We ran revPBE0 on LiSeAsS [Pm] and found that its calculated band gap is 1.03 eV. When a two-dimensional (2D) nanosheet of Mn2SSe2 is calculated with HSE06, the calculated band gap is 0.00 eV. We ran optB88-vdW on Na2SrSeS [P3m1] (1 + 1 superlattice) and found that its calculated band gap is 2.63 eV. We ran HSE06 on VMoWSi3C6 [P3m1] (2 + 2 superlattice) and found that its calculated band gap is 0.00 eV. We ran SCAN+rVV10 on PdAu2Se [Cmcm] and found that its calculated band gap is 0.00 eV. When MoPt2Pd2 [C2/m] is calculated with GAM, the calculated band gap is 0.00 eV. We ran PBEsol on TaNbMo8 [P4/n] (2 + 2 superlattice) and found that its calculated band gap is 0.00 eV. When HfVFeNi [P4mm] is calculated with r2SCAN, the calculated band gap is 0.00 eV. When a two-dimensional (2D) nanosheet of SnHgSe2 (two layers, parallel, Se over a hollow) is calculated with HSE06+D3(BJ), the calculated band gap is 0.20 eV. We ran rSCAN on TaMoC2 [P-6m2] (1 + 1 superlattice) and found that its calculated band gap is 0.00 eV. We ran r2SCAN on TiNb [P-3m1] (4 + 4 superlattice) and found that its calculated band gap is 0.00 eV. We ran HSEsol on L12 TiPd3 and found that its calculated band gap is 0.00 eV.